Relaxed structures from a DFT study of Cl substituting for N at the (11-21) twin boundary in WC-type TaN

They can include metastable forms and reference structures, such as a clean host or a free molecule. Learned potentials proposed many of the starting structures, and made any amorphous part.

A slab (ClN87Ta88), relaxed in r2SCAN with the first 20 atoms held:
176
Lattice="5.0862 6.4738 0 -5.0862 6.4738 0 0 0 41.15" pbc="T T F"
N 0.192 1.809 18.744
N -2.351 5.046 18.744
N 2.735 5.046 18.744
N 0.192 8.283 18.744
Ta -1.455 3.15 19.436
Ta -3.998 6.387 19.436
Ta 1.088 6.387 19.436
Ta -1.455 9.624 19.436
N 0.006 4.425 20.268
N -2.537 7.662 20.268
N 2.549 7.662 20.268
N 0.006 10.899 20.268
Ta 1.469 3.154 21.1
Ta -1.074 6.39 21.1
Ta 4.012 6.39 21.1
Ta 1.469 9.627 21.1
N -0.179 1.813 21.79
N -2.722 5.05 21.79
N 2.364 5.05 21.79
N -0.179 8.287 21.79
Cl -2.479 8.025 4.691
Ta -1.5 3.257 6.519
Ta 1.059 6.489 6.523
Ta -3.824 6.674 6.474
Ta -1.563 9.593 6.49
N 0.126 4.682 7.094
N 2.652 7.928 7.053
N 0.121 11.159 7.075
Ta 3.591 5.911 7.622
Ta 0.949 2.768 7.684
Ta -1.503 5.891 7.706
Ta 0.981 9.163 7.674
N 0.218 0.738 8.298
N -2.344 3.955 8.335
N 2.736 3.986 8.324
N 0.203 7.199 8.346
Ta -1.528 1.99 9.007
Ta 1.038 5.239 9.029
Ta -4.067 5.255 8.975
Ta -1.521 8.482 9.004
N 0.179 3.293 9.697
N -2.353 6.532 9.668
N 2.737 6.524 9.653
N 0.182 9.757 9.657
Ta 1.034 1.342 10.304
Ta -1.522 4.569 10.328
Ta 3.571 4.574 10.304
Ta 1.03 7.809 10.315
N 0.181 5.86 10.976
N -2.369 9.104 10.978
N 2.724 9.095 10.968
N 0.182 12.338 10.955
Ta 1.029 3.907 11.632
Ta -1.519 7.144 11.621
Ta 3.575 7.143 11.618
Ta 1.025 10.384 11.615
N 0.181 1.953 12.278
N -2.366 5.191 12.277
N 2.725 5.191 12.275
N 0.178 8.43 12.275
Ta -1.515 3.239 12.934
Ta -4.058 6.479 12.927
Ta 1.03 6.48 12.932
Ta -1.514 9.716 12.93
N 0.181 4.529 13.589
N -2.362 7.764 13.586
N 2.726 7.764 13.585
N 0.182 11.002 13.582
Ta 1.029 2.574 14.242
Ta -1.514 5.813 14.24
Ta 3.573 5.812 14.238
Ta 1.029 9.05 14.239
N 0.182 0.62 14.893
N -2.362 3.857 14.894
N 2.725 3.858 14.894
N 0.182 7.095 14.893
Ta 1.029 5.146 15.549
Ta -1.514 8.383 15.549
Ta 3.572 8.383 15.549
Ta 1.029 11.62 15.548
N 0.186 3.192 16.199
N -2.357 6.429 16.198
N 2.729 6.429 16.198
N 0.186 9.666 16.198
Ta -1.515 4.486 16.856
Ta -4.058 7.723 16.856
Ta 1.028 7.723 16.855
Ta -1.515 10.96 16.855
N 0.192 5.763 17.521
N -2.351 9 17.521
N 2.735 9 17.521
N 0.192 12.237 17.52
Ta 1.038 3.806 18.189
Ta -1.505 7.043 18.189
Ta 3.581 7.043 18.189
Ta 1.038 10.28 18.189
Ta -1.025 3.809 22.346
Ta -3.568 7.046 22.346
Ta 1.518 7.046 22.346
Ta -1.025 10.283 22.346
N -0.179 5.766 23.015
N -2.722 9.003 23.015
N 2.364 9.003 23.015
N -0.179 12.24 23.015
Ta 1.528 4.489 23.68
Ta -1.015 7.726 23.68
Ta 4.071 7.726 23.68
Ta 1.528 10.963 23.68
N -0.173 3.196 24.337
N -2.716 6.433 24.337
N 2.37 6.433 24.337
N -0.173 9.669 24.337
Ta -1.016 5.149 24.987
Ta -3.559 8.386 24.987
Ta 1.527 8.386 24.987
Ta -1.016 11.623 24.987
N -0.169 0.624 25.641
N -2.712 3.861 25.641
N 2.374 3.86 25.641
N -0.169 7.097 25.641
Ta -1.017 2.579 26.296
Ta -3.56 5.816 26.296
Ta 1.526 5.816 26.296
Ta -1.017 9.053 26.296
N -0.169 4.531 26.95
N -2.712 7.768 26.95
N 2.374 7.768 26.95
N -0.169 11.005 26.95
Ta 1.526 3.245 27.605
Ta -1.017 6.482 27.605
Ta 4.069 6.482 27.605
Ta 1.526 9.719 27.605
N -0.168 1.958 28.259
N -2.711 5.195 28.259
N 2.375 5.195 28.259
N -0.168 8.432 28.259
Ta -1.015 3.91 28.914
Ta -3.558 7.146 28.914
Ta 1.528 7.146 28.914
Ta -1.015 10.383 28.914
N -0.167 5.862 29.567
N -2.71 9.099 29.567
N 2.376 9.099 29.567
N -0.167 12.336 29.567
Ta -1.02 1.337 30.22
Ta -3.563 4.574 30.22
Ta 1.523 4.574 30.22
Ta -1.02 7.811 30.22
N -0.174 3.296 30.871
N -2.717 6.533 30.871
N 2.369 6.533 30.871
N -0.174 9.77 30.871
Ta 1.528 2.012 31.535
Ta -1.015 5.248 31.535
Ta 4.072 5.248 31.535
Ta 1.528 8.485 31.535
N -0.181 0.724 32.187
N -2.724 3.961 32.187
N 2.362 3.961 32.187
N -0.181 7.197 32.187
Ta -1.005 2.656 32.864
Ta -3.548 5.893 32.864
Ta 1.538 5.893 32.864
Ta -1.005 9.13 32.864
N -0.122 4.686 33.43
N -2.666 7.923 33.43
N 2.421 7.923 33.43
N -0.122 11.16 33.43
Ta 1.361 3.208 34.163
Ta -1.182 6.445 34.163
Ta 3.904 6.445 34.163
Ta 1.361 9.682 34.163
N -0.16 2.065 34.648
N -2.703 5.302 34.648
N 2.384 5.302 34.648
N -0.16 8.539 34.648
